Task: estimate the SCAN result for tetragonal silver indium sulfide (remark: doubtful: it includes the strain energy of another functional's geometry).
Answer: formation energy -0.58 eV/atom

Q: What does N12 give for the (001) surface of Mg2PdSn2 [I41/amd] (9.8 Å film)?
A: The workfunction is 3.65 eV.

Task: estimate the HSE06@PBE result for Ga5NP4 [Imm2].
Answer: calculated E<sub>g</sub> (direct) 1.106 eV

Task: estimate the SevenNet-0 (machine-learned potential) result for substitutional Ir on the Co site (Ir<sub>Co</sub>) in CoSi<sub>4</sub> [P3<sub>1</sub>21] (1 of 6 replaced).
Answer: ΔE<sub>sub</sub> -0.47 eV

Q: What does r2SCAN+SOC give for NiPtAl<sub>2</sub>O<sub>8</sub> [Pmmm] (remark: doubtful: the cell and its end members may not have kept one structure)?
A: The PtAlO<sub>4</sub>–NiAlO<sub>4</sub> mixing energy (Pmmm endmembers as reference) is -8.682 meV/atom.

Q: What does PET-MAD-S 1.6+D3(BJ) (machine-learned potential) give for a freestanding sheet of PoBiBr [P3m1] (1-layer)?
A: The formation energy is -0.46 eV/atom.

Task: estimate the DFT (PBEsol) result for a (110) slab of MoCo<sub>2</sub>Al [P4/mmm] (5.7 Å thick film).
Answer: calculated energy gap 0.00 eV

Task: estimate the DFT (r2SCAN) result for YAgAl<sub>4</sub>Ge<sub>2</sub> [R-3m].
Answer: a-axis length 4.209 Å and c lattice constant 31.02 Å

Task: estimate the PET-MAD-S 1.6 (machine-learned potential) result for Sn<sub>3</sub>CdS<sub>4</sub> [Pm-3m].
Answer: formation energy -0.48 eV/atom

Task: estimate the optB88-vdW result for a sheet of HfSn4S9Se.
Answer: electron affinity (EA) 5.83 eV

Q: What does optB88-vdW give for a (100) slab of TiAl<sub>3</sub>N<sub>4</sub> [I4/mmm] (4.1 Å thick film)?
A: The workfunction is 2.47 eV.

Task: estimate the hybrid DFT (HSE06) result for a neutral P vacancy (site 1 of 2) in Ga3Al2P3Sb2 [Cm] (30-atom cell, from the pure elements) (remark: doubtful: it includes the strain energy of another functional's geometry).
Answer: formation enthalpy 3.88 eV

Task: estimate the PET-MAD-S 1.6 (machine-learned potential) result for HfRh<sub>2</sub>Al<sub>5</sub> [I4/mmm].
Answer: formation energy -0.77 eV/atom

Task: estimate the DFT (r2SCAN) result for Sr<sub>2</sub>GeO<sub>4</sub> (strontium orthogermanate) [P2<sub>1</sub>/m].
Answer: cell volume per atom 15.8 Å3/atom

Task: estimate the r2SCAN+rVV10 result for Ba substituting for Cs in CsK2CoO2 [I4/mmm] (1 in 5).
Answer: ΔE<sub>sub</sub> 0.61 eV

Task: estimate the DFT (PBEsol) result for Sc3AgIn2 [P4/mmm].
Answer: cell volume per atom 20.9 Å3/atom

Q: What does BEEF-vdW give for a (11-20) slab of Sc<sub>4</sub>GaGeC<sub>2</sub> [P-6m2] (4.9 Å thick film) (remark: doubtful: it includes the strain energy of another functional's geometry)?
A: The γ<sub>surf</sub> is 1.47 J m⁻².

Task: estimate the hybrid DFT (HSE06) result for LaPd<sub>2</sub>GaGe [P4/nmm].
Answer: D(E) averaged from about 0.4 eV below to about 0.4 eV above E<sub>F</sub> 0.546 states/eV per atom

Q: What does OFR2 give for substitutional S on the O site (S<sub>O</sub>) in Y<sub>2</sub>BiO<sub>2</sub> [I4/mmm] (1 of 10 replaced)?
A: The D(E) averaged from about 0.4 eV below to about 0.4 eV above E<sub>F</sub> is 0.141 states/eV per atom.

Q: What does DFT (PBEsol) give for a (100) slab of FeCo<sub>3</sub> [I4/mmm] (5.2 Å thick film)?
A: The D(E) averaged from about 0.2 eV below to about 0.2 eV above E<sub>F</sub> is 1.191 states/eV per atom, the electron spin polarization in an energy window around E<sub>F</sub> is -70.37 % and the maximum atom-resolved spin moment is 2.885 Bohr magnetons.

Task: estimate the optPBE-vdW result for a (100) slab of Sr<sub>2</sub>HfS<sub>4</sub> [Pbam] (10.9 Å thick film) (remark: doubtful: it includes the strain energy of another functional's geometry).
Answer: γ<sub>surf</sub> 0.97 J m⁻²

Q: What does hybrid DFT (HSE06) give for a (010) slab of TiAu<sub>2</sub>Zn<sub>2</sub> [Cmcm] (8.6 Å thick film)?
A: The calculated energy gap is 0.00 eV.

Task: estimate the SevenNet-l3i5 (machine-learned potential) result for substitutional P on the O site (P<sub>O</sub>) (site 1 of 5) in Ba<sub>2</sub>TiSnO<sub>6</sub> [Pmm2] (1 of 24 replaced).
Answer: ΔE<sub>sub</sub> 6.19 eV

Q: What does PBEsol+DMFT give for substitutional Ni on the Cu site (Ni<sub>Cu</sub>) in CaCuSn [P4/nmm] (1 of 8 replaced)?
A: The largest persistent d-electron local moment in the paramagnet is 0.084 Bohr magnetons and the largest instantaneous d-electron local moment is 0.946 Bohr magnetons.